DFT results

## rhombohedral La2PbZrO6 (R-3, No. 148)
SevenNet-0 (machine-learned potential) results
elastic modulus C44: 33.58 GPa
Poisson's ratio ν_H in the Hill approximation: 0.307
longitudinal wave velocity of the polycrystalline aggregate: 4.630 km s⁻¹
v_t (polycrystal): 2.444 km s⁻¹
Debye temperature from elastic constants: 317.6 K

## AlGa3O6 (R3), +2% biaxial strain in the (0001) plane, other dimensions held
PBE results
remark: doubtful
strain-induced change in total energy: 12.34 meV per atom

## monoclinic YScInN3 (C2/m, No. 12), P = 4 GPa
r2SCAN results
conduction-band effective mass: 0.43 m₀

## hexagonal diiron silicide (Fe2Si) (P63/mmc, No. 194), P = 1.5 GPa
optB88-vdW results
magnetic moment per atom: 1.02 Bohr magnetons per atom

## tetragonal Ge3Sn (P-4m2, No. 115)
PET-MAD-S 1.6 (machine-learned potential) results
formation enthalpy: 0.04 eV/atom

## tetragonal Pb2TiSnO6 (I4mm, No. 107)
PBEsol results
wavenumber of the lowest-lying optical phonon at the Brillouin zone centre (negative if imaginary): -68.86 cm-1
average ε_∞: 6.838
mean long-wavelength refractive index: 2.615
signed birefringence (n_ε − n_ω): -0.037

## Sr4Al2TaNbO12 (I4/mmm)
MACE-MPA-0 (machine-learned potential) results
wavenumber of the lowest-lying optical phonon at the Brillouin zone centre (negative if imaginary): -163.6 cm-1

## tetragonal Si2C3 (I-4m2, No. 119), +2.4% uniaxial deformation along [001]
PBEsol results
hole effective mass m_h* harmonically averaged over directions: 0.538 m₀
strain-induced change in total energy: 7.043 meV per atom
tension-positive uniaxial stress: 10.38 GPa

## trigonal SiGe (P3m1, No. 156), -1.5% (11-20) biaxial strain
PBEsol results
strain perpendicular to the (11-20) plane: 0.820 %

## monoclinic MoReS2Se2 (Cm, No. 8), +2% (100) biaxial strain
PBE+D3(BJ) results
longest Se bond length in the first coordination shell: 2.594 Å
strain perpendicular to the (100) plane: -1.601 %

## orthorhombic TaNbSb2 (Imm2, No. 44)
PW91 results
formation enthalpy: 0.02 eV/atom

## trigonal Cd4HgS5 (P3m1, No. 156)
Stillinger-Weber (force field) results
wavenumber of the lowest-lying optical phonon at the Brillouin zone centre (negative if imaginary): 24.54 cm-1

## zinc-blende gallium(III) nitride (F-43m, No. 216)
GW (G0W0@PBE) results
computed E_g^dir: 2.749 eV
expt.: band gap 3.3 eV (zincblende, 0 K)

## trigonal ScGe2SbTe5 (P3m1, No. 156)
HSE06 results
computed E_g^dir: 0.689 eV

## TaVN2 (P-6m2)
revTPSS results
computed band-gap energy: 0.00 eV

## monoclinic Li2CuTeS3I (Cm, No. 8), (010)-plane biaxial strain: +2%, cell clamped out of plane
PBEsol results
conduction-band effective mass: 0.39 m₀

## Zr5SiN8 (I-4)
LDA results
remark: doubtful
hole effective mass m_h* harmonically averaged over directions: 1.257 m₀

## cubic tantalum monocarbide
PBEsol results
D(E) averaged from about 0.2 eV below to about 0.2 eV above E_F: 0.315 states/eV per atom
Fermi velocity averaged over the Fermi surface: 9.576 10⁵ m/s

## rhombohedral Cd5SSe2Te2 (R3m, No. 160)
Stillinger-Weber (force field) results
compression modulus: 49 GPa

## tetragonal LuNaSSe (I41md, No. 109), +1% uniaxial deformation along [110]
PBE results
wavenumber of the lowest-lying optical phonon at the Brillouin zone centre (negative if imaginary): 50.64 cm-1
average ε_∞: 6.081
mean long-wavelength refractive index: 2.466

## trigonal InGa3Te4 (P3m1, No. 156)
SevenNet-l3i5+D3(BJ) (machine-learned potential) results
elastic modulus C44: 7.62 GPa
Poisson's ratio ν_H in the Hill approximation: 0.322

## β-sodium disulfide, (11-20)-plane biaxial strain: +3%, cell clamped out of plane
PBE+D3 results
computed E_g^dir: 1.101 eV

## rhombohedral Cd2SeTe (R3m, No. 160), +1% (0001) biaxial strain
PBE results
computed E_g^dir: 0.202 eV

## tetragonal lutetium tantalate (LuTaO4) (P-4m2, No. 115), P = 10 GPa
HSE06@PBE results
computed E_g^dir: 5.034 eV